First-principles data

- Cs2Sn2O3 [I213]: r2SCAN magnetic moment 0.00 μB per atom
- NiPd4Pt8Al [P4/mbm]: r2SCAN (remark: the magnetic order is undecided) magnetic moment 0.28 μB per atom
- Hf2Zr2TiC3N2 [C2/m]: PBEsol magnetic moment 0.00 μB per atom
- tetragonal Au3GaAl8 [#139]: r2SCAN magnetic moment 0.00 μB per atom